B2 IrAl, (2 1 1) surface plane by r²SCAN → surface energy 2.35 J/m^2
SrCaCu in Cmcm by r²SCAN+rVV10 → atomic volume 33.2 Å3/atom
ScInS2 in R-3m by HSE06 → theoretical Eg 0.82 eV
BaCdPF in P4/nmm by HSE06+D3 → magnetic moment per atom 0.00 μB per atom
Cu15Te8 in P3m1 by r²SCAN+rVV10 → magnetic moment per atom 0.00 μB per atom
C6H12O8·H2O in C2/c by r²SCAN+rVV10 → incompressibility 20 GPa
Ca2Pd3Sb4 in I4/mmm by r²SCAN → enthalpy of formation -0.77 eV per atom
V4GaC3 in P63/mmc, H interstitial (H_i) by r²SCAN → binding energy Eb of one inserted H atom -0.75 eV, ΔV_rel(H_i) 3.2 Å3, M_tot(host cell + one H atom) − M_tot(host cell) 0.00 μB
Ba2NbS4 in I4/mmm by r²SCAN → rigidity modulus 33 GPa, E-modulus 86 GPa
Mg2InTaO6 in R3 by r²SCAN → enthalpy of formation -2.78 eV per atom
ScRh2Sn2 in Pmmn by r²SCAN → rms Fermi velocity 5.95 10⁵ m/s, ωp (E ∥ a) 4.05 eV, Drude plasma frequency for E ∥ b 4.50 eV, unscreened plasma frequency along c 2.59 eV
Fe5Si2B in I4/mcm by r²SCAN → maximum magnetic moment on an individual atom 2.34 μB, saturation magnetic polarisation Js 0.00 T, absolute spin polarisation at the Fermi level 0.00 %, ferromagnetic stabilization energy relative to the lowest competing magnetic order -5 meV per magnetic atom
Ni2GaS3 in Cc, (1 0 1) surface plane by r²SCAN → surface energy 0.59 J/m^2
TlPrS2 in R-3m by HSE06 (remark: 4f levels left out) → theoretical lowest direct bandgap 3.01 eV, theoretical band gap with SOC 2.26 eV
Rh2AuSn4 in C2/m by r²SCAN → ρ 10.03 g/cm^3, energy relative to the most stable decomposition products 25 meV/atom, atomization energy per atom 4.25 eV per atom, total DOS at the Fermi energy 0.39 per eV per atom
MgZr4N5 in I4/m, C interstitial (C_i) by r²SCAN → binding energy Eb of one inserted C atom -3.78 eV, ΔV_rel(C_i) 10.6 Å3, M_tot(host cell + one C atom) − M_tot(host cell) 0.00 μB
Y3AlN in Pm-3m, H interstitial (H_i) by r²SCAN → binding energy Eb of one inserted H atom 0.01 eV, ΔV_rel(H_i) -0.1 Å3, M_tot(host cell + one H atom) − M_tot(host cell) 0.00 μB
Cu14ZnIn in P4/mmm, (1 0 2) surface plane by r²SCAN → surface energy 1.50 J/m^2
ZrAu in P4/mmm, (1 1 0) surface plane by r²SCAN → work function φ 3.77 eV
tetragonal double perovskite Sr2ZnWO6 by HSE06 → enthalpy of formation -2.50 eV per atom
Sb8Se3 in R-3m by r²SCAN+rVV10 → magnetic moment per atom 0.00 μB per atom
L12 TiCo3, (1 1 1) surface plane, sites: 1 by RPA, on RPBE's structures → hydrogen adsorption energy in the random phase approximation -0.62 eV, ΔE_ads of CO at the RPA level -1.03 eV, RPA adsorption energy of H relative to that of CO 0.41 eV
AgGeSiP3 in Cc, (0 0 1) surface plane by r²SCAN → surface energy 0.70 J/m^2
TiCoB3 in Cmcm, (1 1 1) surface plane, spin-restricted by r²SCAN → surface energy 2.99 J/m^2
LaNi2As2 in P4/nmm by r²SCAN → atomic volume 17.0 Å3/atom
Sr3MoO6 in R-3 by r²SCAN+U → ρ 4.74 g/cm^3, energy relative to the most stable decomposition products 27 meV/atom
Hf2NbC3 in Pnma by r²SCAN → ρ 11.18 g/cm^3, energy relative to the most stable decomposition products 5 meV/atom, atomization energy per atom 7.95 eV per atom, total DOS at the Fermi energy 0.24 per eV per atom
WMn3B4 in Pm by r²SCAN → rigidity modulus 188 GPa, E-modulus 453 GPa
Li2Sn2Se3 in P-1 by r²SCAN → theoretical Eg 1.35 eV
Rh4Al13 in C2/m, (3 1 -1) surface plane by r²SCAN (remark: perhaps lowered by a distortion) → surface energy 1.39 J/m^2
Bi3Nb12ReO36 in P1, (1 0 0) surface plane by r²SCAN (remark: may be polar) → surface energy 0.73 J/m^2
TaMoB3 in Cmcm, (101) surface by r²SCAN → surface energy 2.39 J/m^2